Computed values

compound & space group & theory & energy of formation [eV/atom] \\
\hline
trigonal Ga$_{4}$Na$_{2}$O$_{7}$ & P-3 & r²SCAN & -2.02 \\